Calculated properties

We ran LDA on r²SCAN+rVV10 geometries on a slab model of the monoclinic ZrO₂ (111) surface (P21/c, free-standing, 6 cation layers) (bare, Al_Zr (1) with H_i (1) per 49 Å² cell, both in the surface cation layer) (remark: not checked against measurements; includes a lasting rearrangement of the host) and found that its Al dopant formation energy with α-Al2O3 and H₂O as sources and monoclinic ZrO₂ as sink is -0.030 eV per Al and its dopant-induced shift in the vacuum-level step ΔE_vac (dopant side minus far side) is -0.42 eV.